First-principles data

| Crystal | Space group | Method | Formation energy per atom [eV/atom] |
|---|---|---|---|
| C16H13FN2O6 | P21 | r²SCAN+rVV10 | -0.3 |
| NaLi2NpI6 | R3 | r²SCAN+rVV10 | -1.4 |